- Sr₅Ge₃(101) surface (I4/mcm), Sr termination above Sr and Ge and, on the other side, Sr termination above Ge, Sr, Ge, Sr and Ge: DFT (r2SCAN) mean surface energy 0.71 J/m², mean tensile surface stress averaged over directions 0.5 N/m
- ZnScRhO₄(110) surface (Imma), a half layer of Zn termination above 2 O, from the bulk band edges: DFT (r2SCAN) electron affinity 3.3 eV